{"compound": "Ir(CH₂CCH₂) adsorbed on the Ir(211) surface", "method": "rev-vdW-DF2", "shortest bond from adsorbate Ir to surface Ir [Å]": 2.59, "shortest bond from adsorbate C to surface Ir [Å]": 2.01, "longest C-H bond length within the adsorbate [Å]": 1.10, "longest Ir-C bond length within the adsorbate [Å]": 2.20, "longest C-C bond length within the adsorbate [Å]": 1.48}
{"compound": "OH-terminated amorphous SiO₂ (4.1 OH nm⁻²)", "system": "trimethoxy(propyl)silane adsorbed, 1.45 nm² cell", "method": "optB88-vdW//r2SCAN+rVV10", "remark": "not checked against measurements; one patch of a glass that a learned potential made; the slab has a lower form", "molecular adsorption energy (negative if bound) [eV]": -1.70}
{"compound": "uncovered (111) face of platinum", "system": "C atom (in CO; bonded to O, and to 3 Pt of the surface) of the adsorbed product of the step Mo(CO)6 → Mo(CO)5* + CO*, coverage 0.94 per nm²", "method": "RPBE ΔSCF on r2SCAN+rVV10 geometries", "remark": "not checked against measurements; the program warned about the relaxation's electronic state; the product may have lower forms", "core-level C 1s binding-energy shift (relative to C bonded to O and Mo in gaseous hexacarbonylmolybdenum, after adding the adsorbate-free surface's work function) [eV]": -1.85}
{"compound": "ferroelectric lithium niobate", "space_group": "No. 161", "system": "Ga(Nb) center, in the growth that favours it most, with chemical potentials relative to the elements of -3.7 eV for Ga and -7.72 eV for Nb", "method": "r2SCAN with HSE06 band edges", "remark": "not checked against measurements", "formation energy with Fermi level at valence band top (charge +4) [eV]": -1.02, "formation energy with Fermi level at valence band top (charge +3) [eV]": -0.58, "formation energy with Fermi level at valence band top (charge +2) [eV]": 0.63, "formation energy with Fermi level at valence band top (charge +1) [eV]": 2.24, "formation energy with Fermi level at valence band top (charge 0) [eV]": 4.09, "formation energy with Fermi level at valence band top (charge -1) [eV]": 5.30}
{"compound": "a Ti vacancy in a stack of monoclinic HfO2(010) between TiN(001) electrodes with 3.7 more O per nm²", "system": "in the electrode's outer plane at interface 1, at a site bonded to 5 N + 1 O, 9.4×10¹³ per cm²", "method": "LAK", "remark": "one site in one model; not checked against measurements", "formation energy at the electrode's Fermi level (against hcp Ti) [eV]": 3.68}
{"compound": "amorphous In-Ga-Zn oxide (In:Ga:Zn = 2:2:1)", "system": "Zn atom (bonded to 5 O; 2.51 Å from the defect) at interstitial H (charge -1; as a hydroxyl; nearest metals Zn at 2.5 Å, In at 2.6 Å, In at 2.6 Å, Zn at 2.9 Å and Ga at 3.0 Å)", "method": "r²SCAN", "remark": "not checked against measurements; a learned potential made the glass; metals trap two of the electrons, and in HSE06 such forms are almost never as stable as charge +1; includes a lasting rearrangement of the glass; without the cell's charged background, about 0.2 eV higher per unit of positive charge; with the core hole its sign may differ", "initial-state Zn 1s binding-energy shift (relative to its element's mean in the defect-free film) [eV]": -0.10, "initial-state Zn 1s binding-energy shift (relative to the same atom without the defect) [eV]": -0.11}
{"compound": "amorphous In-Ga-Zn oxide (In:Ga:Zn = 4:2:3)", "system": "Zn atom (bonded to 4 O; 3.49 Å from the defect) at interstitial H (charge +1; as a hydroxyl; nearest metals Zn at 2.5 Å, Zn at 2.5 Å, In at 2.5 Å, Ga at 2.8 Å and Ga at 2.8 Å)", "method": "HSE06 on r2SCAN geometries", "remark": "such values missed their lab check; a learned potential made the glass", "quadrupole coupling C_Q of ⁶⁷Zn [MHz]": 23.5}
{"compound": "cyclo[C(CHCH3)CHCHCHCH] adsorbed on Ru/Si-terminated CsCl-type RuSi(110)", "method": "detailed balance with unit sticking on rev-vdW-DF2", "remark": "this method missed its lab check on binding energies", "log10 of the desorption rate constant in s⁻¹ (200 °C)": 0.8, "log10 of the desorption rate constant in s⁻¹ (300 °C)": 3.8, "log10 of the desorption rate constant in s⁻¹ (400 °C)": 5.9}
{"compound": "clean (110)-oriented NiAl surface", "system": "surface Al atom (bonded to 6 Ni and 2 Al, and to O of the adsorbate; 0.2 Å above the adsorbate-free surface's top heavy atom; one of 2 alike) beside intact adsorbed MoO2Cl2, coverage 1.08 per nm²", "method": "PBEsol ΔSCF on r2SCAN+rVV10 geometries", "remark": "its lab check passed, but had no case like this", "core-level Al 2p3/2 binding-energy shift (relative to the substrate's own line) [eV]": 0.39}
{"compound": "α-gallium nitride", "system": "diffusion of interstitial arsenic, path: the lowest for long-range travel within one plane, charge +3", "method": "DD-r2SCAN", "remark": "not checked against measurements", "migration barrier [eV]": 1.14}
{"compound": "the reaction RuH* + H* → Ru* + H2* on Al-terminated RuAl(100)", "method": "r2SCAN+rVV10//rev-vdW-DF2", "remark": "the same calculation in rev-vdW-DF2 missed its lab check; the saddle is only one stage's, and another may be higher; DFT didn't follow the whole path; the top lies below the separated reactants or products", "activation barrier from the separately adsorbed reactants [eV]": -0.03}
{"compound": "aqueous half-reaction [TeOF5]⁻ + 2 H⁺ + 2 e⁻ ⇌ [TeF5(H2O)]⁻", "method": "r2SCAN-D4/SMD//B3LYP-D4 with 12 explicit outer waters", "remark": "the method's mean absolute error on like measurements is 0.30 V", "standard reduction potential vs SHE [V]": 1.17}
{"compound": "(-111)-oriented monoclinic HfO₂ after surface hydroxylation (2.3 × 10¹⁴ terminal and 2.3 × 10¹⁴ bridging OH groups/cm²)", "system": "N atom (bonded to H, C and N; donating an H bond to O) of intact adsorbed 1,2,4-triazole, coverage 0.76 per nm²", "method": "r2SCAN on r2SCAN+rVV10 geometries", "Bader charge of N (ground state) [e]": -0.91, "Bader charge of N (with the core hole, counting its charge) [e]": -0.96, "adsorbate's gain of Bader electrons with the core hole (which overstates the charge transfer)": 0.14}
{"compound": "underdense amorphous InGaZnO₄ of density 5.53 g/cm³", "system": "O atom (neighbours Ga at 1.96 Å (which has 4 O), In at 2.21 Å (5 O), In at 2.21 Å (5 O), In at 2.23 Å (6 O)), defect-free, quenched sample 8", "method": "LAK ΔSCF on r2SCAN geometries", "remark": "not checked against measurements; a learned potential made the glass", "core-level O 1s binding-energy shift (relative to its element's mean in the defect-free film) [eV]": 0.41}
{"compound": "h-BN (monolayer, free-standing), defect: Ge_N", "method": "HSE", "remark": "such sites, shapes and spins missed their lab check", "net spin moment (charge -1) [μB]": 0.0, "distance from the Ge atom to its nearest neighbour, B (charge -1) [Å]": 2.02, "Bader charge of the Ge atom (charge -1) [e]": 0.06}
{"compound": "the gas-phase dissociative electron attachment e⁻ + ZnH(tBu) → ZnH⁻ + tBu", "method": "CCSD(T)//ωB97X-D3(BJ)", "remark": "not checked against measurements", "thermochemical threshold energy at 0 K [eV]": 1.95}
{"compound": "bare α-Al2O3(0001)", "system": "surface Al atom (bonded to 3 O, and to C of the adsorbate; 0.3 Å above the adsorbate-free surface's top heavy atom) beside intact adsorbed Pt(MeCp)Me3, coverage 0.73 per nm²", "method": "r2SCAN ΔSCF on r2SCAN+rVV10 geometries", "remark": "its lab check passed, but had no case like this", "core-level Al 2p3/2 binding-energy shift (relative to the substrate's own line) [eV]": -0.55, "initial-state part of the Al 2p3/2 shift (relative to the substrate's own line) [eV]": -0.48, "final-state (screening) part of the Al 2p3/2 shift (relative to the substrate's own line) [eV]": -0.07}
{"compound": "the gas-phase dissociative ionization e⁻ + AsOF → AsO + F⁺ + 2 e⁻", "method": "r2SCAN-D4//ωB97X-D3(BJ)", "remark": "not checked against measurements", "thermochemical threshold energy at 0 K [eV]": 22.38}
{"compound": "HN(CH₃)₂ adsorbed on the Mo(321) surface", "method": "detailed balance with unit sticking on RPBE//rev-vdW-DF2", "remark": "the same calculation in rev-vdW-DF2 missed its lab check on binding energies", "log10 of the desorption rate constant in s⁻¹ (200 °C)": 9.9, "log10 of the desorption rate constant in s⁻¹ (300 °C)": 11.0, "log10 of the desorption rate constant in s⁻¹ (400 °C)": 11.7}
{"compound": "quartz-type germanium dioxide", "system": "V(O)–V(O), charge +1, spin 1/2, about C1 symmetry, nucleus: Ge with 4 O at 1.70 to 1.92 Å, part of the defect, 4.74 Å from the atom with the most spin", "method": "r2SCAN on HSE06 geometries", "remark": "this charge is never the stable one; the isotropic part lacks core polarization", "isotropic ⁷³Ge hyperfine coupling a [MHz]": 0.01, "axial ⁷³Ge hyperfine coupling b (A∥ = a + 2b) [MHz]": -0.03}
{"compound": "amorphous indium gallium zinc oxide with an atomic ratio of In:Ga:Zn = 5:1:3", "system": "O atom (neighbours Ga at 1.84 Å (which has 4 O), Zn at 1.94 Å (4 O), In at 2.08 Å (5 O); 3.46 Å from the defect) at an O vacancy (charge +2; the missing O was bonded to 3 In and 1 Zn; nearest metals Zn at 2.1 Å, In at 2.5 Å, In at 2.8 Å, In at 2.9 Å and Zn at 3.2 Å), 1 eV broadening, energy scale calibrated to ZnO's measured peak", "method": "r2SCAN with a full core hole", "remark": "such values missed their lab check; a learned potential made the glass; includes a lasting rearrangement of the glass", "onset of the O K-edge absorption (where the cross-section reaches 0.25 Mb) [eV]": 532.24, "centroid of the O K-edge absorption (over 528 to 548 eV) [eV]": 538.43, "peak energy of the O K-edge absorption (1st of 2 peaks) [eV]": 535.2, "peak energy of the O K-edge absorption (2nd of 2 peaks) [eV]": 544.4}
{"compound": "amorphous indium gallium zinc oxide with an atomic ratio of In:Ga:Zn = 3:1:2", "system": "O atom (of a hydroxyl; neighbours Ga at 1.84 Å (which has 4 O), In at 2.21 Å (6 O); H at 0.966 Å; 0.97 Å from the defect) at interstitial H (charge -1; as a hydroxyl; nearest metals Ga at 2.3 Å, In at 2.7 Å, In at 2.7 Å, Zn at 3.1 Å and In at 3.2 Å)", "method": "LAK on r2SCAN geometries", "remark": "such values missed their lab check; a learned potential made the glass; metals trap two of the electrons, and in HSE06 such forms are almost never as stable as charge +1; includes a lasting rearrangement of the glass; the sign means little, as η is near 1", "quadrupole coupling C_Q of ¹⁷O [MHz]": 6.48, "field-gradient asymmetry η": 0.97}
{"compound": "clean (110) facet of W", "system": "reaction Mo(MeCp)(CO)2(NO) → O* + C8H7MoNO2* (Mo(MeCp)(CO)2(NO) = dicarbonyl(methylcyclopentadienyl)(nitrosyl)molybdenum) at a full inhibitor layer of acetic acid (bound by AcOH → C2H3O2* + ½ H2; 7.4 per nm²), 1.48 nm² cell, gas at 10 Pa", "method": "transition-state theory on r2SCAN+rVV10", "remark": "not checked against measurements; from a constrained structure, not a true saddle; the inhibitors move aside, over an unknown barrier; with estimated vibrations", "log10 of the prefactor of the reaction from the adsorbed state in s⁻¹ (250 °C)": 8.9, "log10 of the rate constant of the reaction from the adsorbed state in s⁻¹ (250 °C)": -30.9}
{"compound": "gas-phase electron-impact dissociative ionization NbH₄ + e⁻ → H⁺ + NbH₃ + 2e⁻", "method": "ωB97M-V//ωB97X-D3(BJ)", "remark": "not checked against measurements; a structure keeps a stray imaginary mode", "thermochemical threshold energy at 0 K [eV]": 16.18}